DFT results

Crystal	Symmetry	Theory	Result
ZnPt₂Li	Fm-3m, no. 225	DFT (r2SCAN)	net spin moment 0.00 μ_B/atom
Zn₂Hg₂TeSe₃	C2, no. 5	QSGW	calculated band-gap energy 1.30 eV